Formula & Space group & Case & experiment & Method & Remark & Calculated band gap [eV] \\
\hline
cinnabar-type mercuric telluride & - & (11-20) in-plane biaxial strain of +1% & unstrained HgTe (zincblende, F-43m): band gap 0.0 eV (298 K, zero-gap, direct) & DD-r2SCANH & - & 1.5 \\
cubic TiMnCoSn intermetallic & F-43m & - & - & HISS & - & 1.2 \\
rhombohedral LiMgH3 (lithium magnesium hydride) & R3c & - & - & LDA & - & 3.7 \\
hexagonal FrLaO2 (francium lanthanum oxide) & P63/mmc & - & - & HSE06 & - & 4.1 \\
trigonal NbSnS3Se & P3m1 & - & - & LDA & - & 0.0 \\
monoclinic ordered MgZn2Sb1.5As0.5 & Cm & - & - & HISS & - & 0.0 \\
open-framework Si (Si24) & Cmcm & - & band gap 1.3 eV (Si24, orthorhombic, direct, approximate value) & RS-DDH & - & 0.9 \\
orthorhombic Ni5Al intermetallic & Cmmm & - & - & LDA & - & 0.0 \\
AlGa2PAs2 & I-4m2 & - & - & BLYP & - & 1.2 \\
orthorhombic Zr3AgAu5Al3 intermetallic & Imm2 & - & - & HSEsol+SOC & - & 0.0 \\
TiPtTe4 & P-3m1 & - & - & HSE06+D3(BJ) & - & 0.0 \\
Sn3TeS2Se3 & P3m1 & on the lattice of Pt3TeS2Se3 & - & HSE06+D3(BJ) & doubtful: it relaxed to a cell whose proportions differ from the given one's by over 8% & 0.0 \\
trigonal SrSnV2O8 (strontium tin vanadium oxide) & P-3m1 & - & - & PBEsol & - & 3.2 \\
triclinic GaAlCdSe3Te & P1 & (100) in-plane biaxial strain of +1.5% & - & PBEsol & - & 1.5 \\
chalcopyrite beryllium silicon nitride & - & (110) in-plane biaxial strain of +1% & - & HSE06 & - & 4.9 \\
orthorhombic PdNi2AgSn2 intermetallic & Cmmm & - & - & WC & - & 0.0 \\
monoclinic ordered BaAl0.5In1.5Se2Te2 & Pm & - & - & PBEsol & - & 1.5 \\
rhombohedral CdIn2PbO6 (cadmium indium lead oxide) & R-3 & - & - & M06 & - & 2.0 \\
monoclinic PTO & C2/m & - & - & LDA & - & 2.5 \\
monoclinic KLi2LaAs2 (potassium lithium lanthanum arsenide) & C2/m & - & - & HSEsol+SOC & - & 1.3 \\
vacancy-ordered double perovskite cesium hafnium bromide & - & - & - & HSE06 & - & 4.4 \\
rhombohedral Zn3GaAlS6 (zinc gallium aluminum sulfide) & R3m & - & - & HISS & - & 0.8 \\
2H-molybdenum ditelluride & P63/mmc & under 2 GPa & MoTe2 (2H, P63/mmc) at ambient pressure: band gap 1.0 eV (bulk, indirect) & HSE03 & - & 0.9 \\
monoclinic Zn4Mg2TeSSe4 & C2/m & - & - & r2SCAN+rVV10 & - & 0.0 \\